{"formula": "Al-terminated θ-CuAl2(110) / 7 atomic planes of Ta-terminated rock-salt TaN(111) / Al-terminated θ-CuAl2(110) junction", "case": "listed from the bottom up, matched at 3:7:3 surface cells, strained by up to 2.1%, each crystal's close-packed rows turned from the last one's by 17° then 17°", "xc": "r²SCAN", "remark": "this method missed its lab check; an idealized interface; a lower structure may exist", "work of adhesion, TaN and upper CuAl2 [J/m^2]": 2.78}
{"formula": "elementary step Al(CH3)Cl* + * → AlCl* + CH3* on Ru(0001)", "xc": "RPBE//rev-vdW-DF2", "remark": "this method puts whole depositions too far uphill", "reaction energy at infinite separation of the adsorbed species [eV]": -0.19}
{"formula": "interstitial H near the interface of amorphous Al2O3 on amorphous In3GaZn2O8", "case": "5.3 Å into the amorphous In3GaZn2O8 from interface 1, bonded to 1 O at charge +1, bonded to 1 In + 1 Zn at charge -1", "xc": "HSE06", "remark": "one site in one model; one charge is only metastable; this method missed its lab check; includes rebonding", "offset ΔQ of the potential energy minima in the configuration coordinate diagram, +1/-1 [amu^½ Å]": 15.3}
{"formula": "α-cristobalite SiO2(101) with 4.9 F per nm²", "case": "etch step (*O)3SiF + FNO(g) → (*O)2SiF2 + *ONO (FNO breaking the Si-O back bond), 1.63 nm² cell", "xc": "transition-state theory on rev-vdW-DF2//r2SCAN+rVV10", "remark": "r2SCAN+rVV10 missed its lab check on barriers; a lower path may exist", "log10 of the forward rate per vacant site (s⁻¹) from the gas at a reactant partial pressure of 1 Torr and 25 °C": -7.3, "log10 of the forward rate per vacant site (s⁻¹) from the gas at a reactant partial pressure of 1 Torr and 250 °C": -3.6, "log10 of the forward rate per vacant site (s⁻¹) from the gas at a reactant partial pressure of 1 Torr and 600 °C": -1.5, "log10 of the forward rate constant (s⁻¹) at 25 °C, starting from the adsorbed reactant": -0.4, "log10 of the forward rate constant (s⁻¹) at 250 °C, starting from the adsorbed reactant": 4.5}
{"formula": "*SiHCl → *SiCl + *H on the Co/Si-terminated CoSi2(110) facet", "xc": "optB88-vdW//rev-vdW-DF2", "remark": "the same calculation in rev-vdW-DF2 missed its lab check", "reaction barrier measured from the adsorbed reactant [eV]": 0.14}
{"formula": "gaseous Si(OH)3⁺", "case": "singlet, cation of: trihydroxosilicon", "xc": "ωB97X-D3(BJ)", "zero-point energy E_ZP [eV]": 1.189, "harmonic frequency of the softest vibrational mode [1/cm]": 303, "highest harmonic frequency [1/cm]": 3856}
{"formula": "SiH3(NMe2) adsorbed on amorphous Si2N2O with 1.7 NH2, 3.4 OH and 3.4 NH per nm²", "case": "coverage 0.85 per nm², intact", "xc": "RPBE-D3//r2SCAN+rVV10", "remark": "not checked against measurements; one small patch, and a learned potential made the glass; the surface is metastable, as it has a lower form", "adsorption energy (negative if bound) [eV]": -0.59}
{"formula": "gas-phase reaction Ga(MeCp) → Ga + MeCp", "xc": "CCSD(T)//PBE0-D3(BJ)", "remark": "not checked against measurements", "bond dissociation enthalpy (BDE) at 298 K [kJ/mol]": 346.1}
{"formula": "near-interface Si dangling bond (back bonds: 2 Si, 1 O) in HfO2 on Si(001)", "case": "0.4 Å into the Si from interface 1, the upper (001) face of Si against HfO2, total charge 0, reaction: Si• + H2 → Si-H + H", "xc": "HISS + transition-state theory with a kT/h prefactor", "remark": "one path at one site in one model; the released atom ends up bonded, not free; an end point may not be fully relaxed; more than one step, with one saddle converged; the same calculation in HSE06 missed its lab check", "lg(k_f/s⁻¹), ZPE-corrected, at 125 °C": 5.0, "lg(k_f/s⁻¹), ZPE-corrected, at 400 °C": 8.5}
{"formula": "otherwise Cl-covered Si(001)-2×1", "case": "reaction BH3(g) → BH2* + H* (dissociative adsorption) at the two atoms of one dimer (bare Si and bare Si), 2.36 nm² cell", "xc": "rev-vdW-DF2//r2SCAN+rVV10", "remark": "not checked against measurements", "reaction energy ΔE, separated reactants → product [eV]": -2.10}
{"formula": "gas-phase reaction HfCpCl3 + SiH3NHSiH3 → Hf(N(SiH3)2)CpCl2 + HCl", "case": "second reactant: a molecular model of an imide bridge; surface modeled: silicon nitride", "xc": "ωB97M-V//ωB97X-D3(BJ)", "remark": "not checked against measurements", "reaction enthalpy ΔH_r (298 K) [kJ/mol]": 64.8, "ΔG_rxn (100 °C, 1 bar) [kJ/mol]": 85.5, "ΔG_rxn (200 °C, 1 bar) [kJ/mol]": 90.8, "ΔG_rxn (300 °C, 1 bar) [kJ/mol]": 95.9, "ΔG_rxn (400 °C, 1 bar) [kJ/mol]": 100.9}
{"formula": "hafnon (hafnium silicate)", "case": "vacancy on the Si sublattice, in its lowest form at each charge", "xc": "HSE06", "remark": "the supercell may bias an open shell's anisotropy; not checked against measurements", "lowest eigenvalue of the elastic dipole tensor in charge state -1, with the Fermi level at the VBM (positive for lattice expansion) [eV]": -2.5, "intermediate principal value of the force dipole tensor (elastic dipole, positive for dilation of the crystal) in the -1 charge state, E_F at the valence band top [eV]": 7.5, "highest principal component of the elastic dipole tensor, P_max (charge state -1, Fermi level at the valence band maximum, positive for expansion of the host) [eV]": 13.4}
{"formula": "Co(CO)3* dissociation into Co(CO)2* and CO* on the Al/Co-terminated CoAl(110) surface", "xc": "optB88-vdW//rev-vdW-DF2", "remark": "this method puts whole depositions too far uphill", "reaction energy at infinite separation of the adsorbed species [eV]": -0.62}
{"formula": "gaseous Ti(CF3)(OMe)3⁻", "case": "doublet, anion of: trimethoxo(trifluoromethyl)titanium", "xc": "ωB97X-D3(BJ)", "Hirshfeld atomic charge of Ti [e]": 0.46, "Hirshfeld charge q(CF₃) [e]": -0.44, "lowest Hirshfeld group charge among the methoxy ligands [e]": -0.37, "most positive Hirshfeld (stockholder) charge on a coordinated methoxy group [e]": -0.32, "Hirshfeld ρ_s(Ti)": 0.89, "Hirshfeld spin density on the CF3 group": 0.04}
{"formula": "fluorinated wurtzite ZnO(10-10), with 11.9 F per nm²", "case": "ligand transfer F* + SiBr4 → Br* + SiFBr3, which hands Br to a top Zn atom (originally bonded to 4 F and 1 O), 1.34 nm² cell", "xc": "rev-vdW-DF2//r2SCAN+rVV10", "remark": "not checked against measurements; the surface is metastable, as it has a lower form", "initial-state adsorption energy E_ads (negative values indicate binding) [eV]": -0.42, "overall reaction energy, separated reactants to separated products [eV]": -1.17, "ΔE from separated reactants to adsorbed products, prior to desorption [eV]": -1.53, "product desorption energy [eV]": 0.36}
{"formula": "Lu5Pt3", "sg": "P63/mcm", "case": "r2SCAN structure", "xc": "LAK", "specific Sharvin conductance, (0001) plane [×10¹⁵ S/m²]": 0.523, "specific Sharvin conductance, (10-10) plane [×10¹⁵ S/m²]": 0.348, "specific Sharvin conductance, (11-20) plane [×10¹⁵ S/m²]": 0.352, "specific Sharvin conductance, (10-11) plane [×10¹⁵ S/m²]": 0.464}